Computed values

Si(100)-(2×1):H with one H bonded to each Si of every dimer, band of the antisymmetric deformation of CH3 bonded to Si (6 modes per cell) at the reacting site after the step Si-H* + SiMe3Cl → Si-SiMe3* + HCl, computational cell 1.2 nm² in area by rev-vdW-DF2 (remark: the product may have lower forms) → intensity-weighted band centre (harmonic) 1400 1/cm
α-cristobalite SiO2(101) with 4.9 single silanols per nm², band of the torsion of OH bonded to Hf (one mode per cell) at the reacting site before the step Hf-O-H* + ZrCl4 → Hf-O-ZrCl3* + HCl (earlier: HfCl4 binds at O-H and loses Cl as HCl, then H2O replaces the grafted group's Cl with OH, releasing HCl (three times)), 1.6 nm² cell by r2SCAN+rVV10 (remark: such values missed their lab check in r2SCAN+rVV10; less sure, as it couples to atoms that were held) → harmonic normal-mode frequency 429 1/cm, harmonic wavenumber with deuterium substituted for hydrogen 327 1/cm